CuVS₂ (space group P3̄m1, #164) was studied in HSE06 hybrid DFT (remark: not the ground state), where its highest spin magnetic moment among all atomic sites equals 1.753 μ_B.
Within DFT (PBEsol), Nb₂AlC MAX phase is found to have an electronic DOS in a window of about ±0.2 eV centered on the Fermi energy of 0.406 states/eV per atom.